Computed values

freestanding (111)-oriented monoclinic HfO2 (P21/c) thin film with a thickness of 5 cation layers, biaxial strain ε = -1.5%, bare surfaces by r2SCAN+rVV10 (remark: not checked against measurements) → bond length averaged over cation layer 1 as counted from each of the two surfaces 2.092 Å, bond length averaged over cation layer 2 as counted from each of the two surfaces 2.111 Å, bond length averaged over cation layer 3 as counted from each of the two surfaces 2.113 Å
Ti(NH2)(HI)I* dissociation into Ti(NH2)I* and HI* on the N/Ti-terminated TiN(100) surface by harmonic transition-state theory on r2SCAN+rVV10//rev-vdW-DF2 (remark: the same calculation in rev-vdW-DF2 missed its lab check on barriers) → log10(k_1/s⁻¹), forward step, T = 200 °C 11.2, log10(k_1/s⁻¹), forward step, T = 300 °C 11.6, log10(k_1/s⁻¹), forward step, T = 400 °C 11.8, log10 of the reverse rate constant in s⁻¹ at 300 °C, per site at unit coverages 13.0
2H-MoTe2 (monolayer, free-standing), defect: OH_Te by rev-vdW-DF2 → equilibrium charge state at midgap 1 e
cubic GaP, Sn substituting for Ga (SnGa), [defect] = 1×10²⁰ cm⁻³, q = +1, ignoring scattering from mobile carriers by r2SCAN + T-matrix and Boltzmann transport (remark: this method missed its lab check on dopants that give free carriers; the defect's scattering is probably a little low) → thermal conductivity (lattice part, 200 K) 85.4 W m-1 K-1, thermal conductivity (lattice part, 400 K) 44.7 W m-1 K-1, thermal conductivity (lattice part, 600 K) 30.5 W m-1 K-1
cleavage of the CO2–CH3 bond in gas-phase OAc, parent molecule: the neutral radical of the acetato ligand by ωB97M-V//ωB97X-D3(BJ) (remark: not checked against measurements) → bond cleavage energy at 0 K -0.61 eV
reaction Al(C2H5)2(Cp)* → Al(C2H5)2* + (Cp)* on Al-terminated Al3Ta(110) by rev-vdW-DF2 (remark: this method puts whole depositions too far uphill) → reaction energy E_rxn, non-interacting separate adsorbates -0.71 eV
the gas-phase dissociation FeO2 → FeO + O by B2GP-PLYP-D3(BJ)//ωB97X-D3(BJ) (remark: not checked against measurements; a ground state's spin is unsure) → bond cleavage energy at 0 K 4.26 eV
Ni5Ge3 (C2/c), r2SCAN-optimized geometry, lattice parameters a > b > c by LAK → ratio λ/⟨σ⟩ of mean free path to direction-averaged conductivity (constant λ) 14.1 ×10⁻¹⁶ Ω m²
rutile SnO2 (P42/mnm), vacant Sn site (VSn), charge -1, spin 1/2, about C1 symmetry, nucleus: Sn with 6 O at 2.04 to 2.09 Å, 4.13 Å from the atom with the most spin by PBEsol on HSE06 geometries (remark: the state is in doubt) → integrated spin magnetization in the atom's Voronoi volume 0.001 electrons
first intermediate in the aqueous cleavage of the Si-N bond of Si(SiH3)(NH2)2-NHSiH3 (a cluster model of silicon-rich nitride) by water (helped by H3PO4), 3 further explicit waters, etchant at 1 mol/L, associative path; at this point: adduct by B3LYP-D4/C-PCM → length of the Si–N bond to the leaving group 1.729 Å, new Si–O bond length 1.914 Å, angle θ between the newly formed bond and the bond to the leaving group (LG) 89 degrees
one Mn atom on free-standing monolayer 1H-TaS2 with one S vacancy in the upper face, where it lands from above, in a periodic sheet of 47 atoms by rev-vdW-DF2 → adatom-side work function 5.67 eV
amorphous 10:1:1 indium-gallium-zinc oxide, O atom (bonded to 2 In and 2 Zn; 3.55 Å from the defect) at interstitial H (charge +1; as a hydroxyl; nearest metals In at 2.5 Å, In at 2.6 Å, Zn at 2.8 Å, In at 3.1 Å and Ga at 3.3 Å) by LAK on r2SCAN geometries (remark: such values missed their lab check; a learned potential made the glass) → ¹⁷O quadrupolar coupling constant C_Q 1.73 MHz
B3-type AlN with cation-site occupancies of 12.5% Zn and 12.5% Si, no applied stress, one SQS realization with cell contents Al36Zn6Si6N48 by r2SCAN+rVV10 (remark: not checked against measurements) → energy difference from the wurtzite phase, E − E_wurtzite -12.8 meV per formula unit
reaction RhCp(CO)2(g) + 2 AlH3(N(CH3)3)(g) → RhAl(s) + AlCp(g) + 2 N(CH3)3(g) + 2 CO(g) + 3 H2(g) by optB88-vdW//rev-vdW-DF2 (remark: this method missed its lab check, putting depositions too far uphill) → E_elec(products) − E_elec(reactants) 0.18 eV, Gibbs free energy change at 200 °C for gaseous reactants and products each at 1 bar -3.07 eV, Gibbs free energy change at 300 °C for gaseous reactants and products each at 1 bar -3.70 eV, Gibbs free energy change at 400 °C for gaseous reactants and products each at 1 bar -4.32 eV
HF2⁻-induced splitting of GeH(GeH3)2-SiH3 (SiGe model cluster) at its Ge–Si bond under aqueous conditions, microsolvated by 3 additional H2O, c(etchant) = 1 mol/L, direct path without an adduct by PBE0-D3(BJ)/SMD//B3LYP-D4 (remark: this method missed its lab check) → free energy of the pre-reaction complex with respect to the isolated reactants at 25 °C 31.6 kJ mol⁻¹, ΔG(separated reactants → intermediate) at 25 °C, with the bond cleaved and a new substituent on the central atom 182.2 kJ mol⁻¹, ΔG‡ of TS2 measured from the separated reactants at 25 °C (Ge–O formation with 2 H transfers) 182.9 kJ mol⁻¹, Gibbs energy ΔG of the post-reactive complex relative to the reactants at infinite separation (25 °C) 54.9 kJ mol⁻¹
zinc-blende InP (F-43m), Sb on In's site, charge +2 by DFT-r2SCAN (remark: such values missed their lab check, which had only other elements; one k-point can split like atoms by about 0.3 eV) → mean initial-state P 2p binding energy shift of 4 atoms at 2.5 Å from the defect centre, relative to the pristine crystal 1.24 eV, mean initial-state In 3d binding energy shift of 11 atoms at 4.2 Å from the defect centre, relative to the pristine crystal 0.58 eV